| Crystal | Symmetry | Theory | Remark | Highest zone-center phonon frequency [cm-1] |
|---|---|---|---|---|
| tetragonal NiPdTi4 | P4/mmm | PBEsol | without LO-TO splitting | 321 |